With r2SCAN+rVV10, we obtain for perovskite SrTiO3 with 1 Ca for Sr and 1 Hf for Ti in 8 formula units (one quasi-random cell, stress-free, space group P1, pseudocubic axes a ≤ b ≤ c) (remark: not checked against measurements; the perovskite cell's tilts and polarity may come from its cation order) an average bond angle at the anions bridging octahedra of 166.5 degrees and a maximum deviation of the cell angles from 90° of 0.1 degrees.